{"compound": "monoclinic nickel digermanide", "space_group": "C2/m, monoclinic", "method": "DFT-r2SCAN", "minimum Ni–neighbor distance d_min [angstrom]": 2.407}